We ran r2SCAN+rVV10 on a free-standing (100) film of 8 cation layers cut from tetragonal (P42/nmc) Hf0.5Zr0.5O2 (indexed on a 3.6 × 3.6 × 5.2 Å cell, Hf and Zr in alternate planes, with 1 × (3 O replaced by 2 N) on each face per 37 Å² cell) (remark: not checked against measurements; it may have no barrier to the lower form; only metastable) and found that its percent change in the distance between cation planes 7 and 8 with respect to the bulk (counting from the side with the higher vacuum level) is -22.4 %.